| Compound | Symmetry | Method | Result |
|---|---|---|---|
| Ca2Pd2Si | Fdd2 | r2SCAN | Pd 4d orbital occupancy per atom 9.5; normalized first moment of the occupied Pd 4d projected density of states about EF -3.64 eV; Si 3p orbital occupancy per atom 3.5; normalized first moment of the occupied Si 3p projected density of states about EF -2.97 eV |
| Ni5O4(AsO4)2 | C2 | r2SCAN+U | hole mass 2° off the ab-plane normal 4.8 m_0; hole effective mass at 2 degrees from the crystallographic a direction 13 m_0; effective mass of holes in the b direction 14 m_0 |
| orthorhombic HLiNd₂O₃ | Immm | r2SCAN | energy separation between the two highest valence bands 1.33 eV |
| triclinic FeRhSb₄ | P1̄ | r2SCAN | calculated band gap 0.00 eV |
| tetragonal As₈Au₃O₁₀Sm₁₀ | I4/m | r2SCAN | bare plasma frequency ωpl 2.79 eV; Fermi-surface rms average of vF 10.8 ×10⁵ m/s; ρλ 68.6 ×10⁻¹⁶ Ω m²; lowest plasma frequency ωp 0.14 eV; largest principal value of ωp 3.41 eV; ρ × λ (best axis) 45.8 ×10⁻¹⁶ Ω m² |
| orthorhombic La₄Te₃Zn | Cmmm | r2SCAN+rVV10 | modulus of rigidity (G) 26.9 GPa; elastic modulus 69.4 GPa; Poisson's ratio 0.29; density 6.31 g/cm^3; inverse volume compressibility 55.5 GPa; AU 2.8 |
| trigonal AgBr₆CsOs | P312 | r2SCAN+rVV10 shifted to the HSE06 gap | refractive index in the long-wavelength limit 2.22; ε∞ 4.92; RI at 589 nm 1.66; double refraction at long wavelengths 0.399; birefringence Δn at 589 nm 0.435; direct optical absorption onset E_onset at 1 μm⁻¹ 1.30 eV |
| orthorhombic Ca₃La₃Sn₄ | Amm2 | r2SCAN | total ms (with SOC) 1.13 μB per formula unit |
| monoclinic C₆H₈CdN₆O₆ | P2₁/c | r2SCAN+rVV10 | calculated direct band gap 4.54 eV |
| monoclinic AgCl₄Se | C2/c | r2SCAN+rVV10 | calculated band gap 0.16 eV |
| trigonal CaLaN | P3m1 | r2SCAN+rVV10 | average Bader charge of Ca 1.24 e; average Bader charge of La 0.69 e; average Bader charge of N -1.92 e |
| orthorhombic DyNaO₄Si | Pnma | r2SCAN | mean atomic volume 13.1 A^3/atom |
| monoclinic Fe₇O₁₂Si₂ | C2/c | HSE06 | calculated band gap 0.82 eV |
| Au6GaSn2 | C2/m | r2SCAN | mean Bader atomic volume of gold 22.5 Å³; mean Bader atomic volume of gallium 12.6 Å³; mean Bader atomic volume of tin 22.4 Å³ |
| monoclinic MoNb₃Te₈ | Pm | HSE06 | largest unsigned sphere-projected magnetic moment among niobium sites 0.66 Bohr magnetons; largest unsigned sphere-projected magnetic moment among molybdenum sites 0.50 Bohr magnetons |
| tetragonal CrGaMo | I4mm | r2SCAN | molybdenum 4d density of states at the Fermi energy per eV per molybdenum atom 0.32; chromium 3d density of states at the Fermi energy per eV per chromium atom 0.48; gallium 4s density of states at the Fermi energy per eV per gallium atom 0.007; gallium 4p density of states at the Fermi energy per eV per gallium atom 0.038 |